Q: What does r2SCAN give for NaCa3SiS3 [Pban]?
A: The shear modulus is 32 GPa and the Young's modulus is 78 GPa.

Task: estimate the r2SCAN+rVV10 result for CrTa2Re2O15 [P-1].
Answer: shear modulus 35 GPa and Young's modulus 85 GPa

Task: estimate the r2SCAN result for a (101)-oriented surface of TaGaAl2 [I4/mmm].
Answer: work function 4.51 eV

Task: estimate the HSE06 result for Cs3LuH6 [P2_1/c].
Answer: calculated least direct gap 3.88 eV, calculated band gap with spin-orbit coupling 3.79 eV, density 4.02 g/cm³ and energy above competing phases 44 meV/atom

Q: What does r2SCAN give for La2Ti3O9 [Imma]?
A: The magnetic moment is 0.00 μB per atom.

Q: What does HSE06 give for Ag2BeGeS4 [Pc]?
A: The magnetic moment is 0.00 μB per atom.

Task: estimate the PBEsol result for CsBa2La11Cu20Au4 [R-3m].
Answer: formation energy -0.25 eV per atom

Q: What does r2SCAN give for Sr8NiFe6RhO24 [P4/mmm]?
A: The shear modulus is 93 GPa and the Young's modulus is 233 GPa.

Q: What does the study of a defect (r2SCAN, along one configuration coordinate) give for As on Se's site in Zn2Al2Se5 [P21]?
A: The room-temperature width of the acceptor's emission band is 0.35 eV and the defect's Huang-Rhys factor is 15.2.

Q: What does r2SCAN+rVV10 give for Zr2CuSi2PSe [P4/nmm]?
A: The bulk modulus is 117 GPa.

Q: What does r2SCAN+rVV10 give for BaRuGeO [P4/nmm]?
A: The surface energy of the lowest termination of the easiest face is 0.64 J/m² and the work function of the lowest termination of the easiest face is 1.50 eV.

Q: What does r2SCAN give for a (10-14)-oriented surface of Ba3GeO [R-3]?
A: The surface energy is 0.25 J/m².

Q: What does HSE06 give for CaCdBe(SeO4)F4 [I-4m2]?
A: The calculated band gap is 6.12 eV.

Task: estimate the r2SCAN result for NiGeAs [Pmn2_1].
Answer: shear modulus 74 GPa and Young's modulus 185 GPa

Task: estimate the r2SCAN result for a (110)-oriented surface of Wadsley–Roth Nb9O21(PO4) [I-4].
Answer: surface energy 1.20 J/m²

Task: estimate the r2SCAN result for the (100) surface of KBaB6Se [C2221].
Answer: surface energy 0.18 J/m²

Q: What does r2SCAN give for LiGaSiO4 [Imma]?
A: The formation energy is -2.48 eV per atom.

Q: What does r2SCAN+rVV10 give for CsSbTeSe [R3m]?
A: The volume is 35.4 Å³ per atom.

Task: estimate the HSE06 result for Ag8Mn7ThF48 [P-1].
Answer: density 4.31 g/cm³ and energy above competing phases 17 meV/atom

Q: What does r2SCAN give for a (201)-oriented surface of Na3PtAg2Sn3 [Cmc2_1]?
A: The surface energy is 0.52 J/m².

Q: What does r2SCAN give for Ti7In2Ga2B8 [P-6m2]?
A: The density is 5.66 g/cm³, the energy above competing phases is 36 meV/atom, the cohesive energy is 5.71 eV/atom and the states at Fermi level is 0.30 per eV per atom.

Task: estimate the r2SCAN result for Li2Zn2S3 [P4_2/nmc].
Answer: calculated band gap 3.00 eV

Q: What does r2SCAN+rVV10 give for CuGaSiTe4 [Pc]?
A: The magnetic moment is 0.00 μB per atom.

Task: estimate the r2SCAN result for a (101)-oriented surface of SrZnO2 [Pnma].
Answer: adsorption energy of whole H2 in the try's functional -0.10 eV